DFT results

Task: estimate the PBEsol result for Au1 Cu4 (I4/m).
Answer: heat of formation -0.02 eV atom⁻¹

Task: estimate the PET-MAD-S 1.6 (machine-learned potential) result for Al3 Ba1 Pt2 Sr1 (Cm).
Answer: average volume per atom 23.2 A^3/atom

Task: estimate the PBEsol result for Mn3 Mo2 V1 (P4/mmm).
Answer: net magnetization 0.11 μB per atom

Task: estimate the HSE06 result for the (10-10) surface of CoAl6Ge2 (P-62m) (5.7 Å film).
Answer: calculated band gap 0.00 eV